Simulation summary

* monoclinic As1 S1 (C2/c, #15), 3 GPa: TASK hole eff. mass (directional harmonic avg.) 0.610 m₀